crystal; case; method; remark; result
unsupported 6-cation-layer (001) slab cleaved from ferroelectric o-ZrO₂ (Pca21); polar axis c, 1×2 cell, with 3 × (OH⁻ added on the positive face and H⁺ added on the negative face) per 53 Å² cell; r2SCAN on r2SCAN+rVV10 geometries; "not checked against measurements; includes the effect of the field from its faces' net charge; rough, as the bare film leaves this phase"; total-energy change per pair of compensating surface charges, relative to the bare film, with H₂O consumed (negative if favored) -1.804 eV
unsupported 2-cation-layer (001) slab cleaved from ferroelectric o-HfO₂ (Pca21); polar axis c, with 2 H2O taken up on each face per 26 Å² cell, faces named by its polarization as cut; one-shot HSE06 on r2SCAN+rVV10 orbitals and geometries; "the same calculation in r2SCAN+rVV10 missed its lab check; the film left that phase as it relaxed, and what it became depends on the search; rough, as the bare film leaves this phase"; mean H₂O uptake energy per molecule, relative to the adsorbate-free film (negative if downhill) -1.120 eV
unsupported 6-cation-layer (001) slab cleaved from ferroelectric o-Hf₀.₅Zr₀.₅O₂ (Pca21); polar axis c, Hf and Zr in alternate planes, with 2 × (OH⁻ added on the positive face and H⁺ added on the negative face) per 26 Å² cell, faces named by its polarization as cut; r2SCAN+rVV10; "not checked against measurements; the film left that phase as it relaxed, and what it became depends on the search; rough, as the bare film leaves this phase"; total-energy change per pair of compensating surface charges, relative to the bare film, with H₂O consumed (negative if favored) -2.404 eV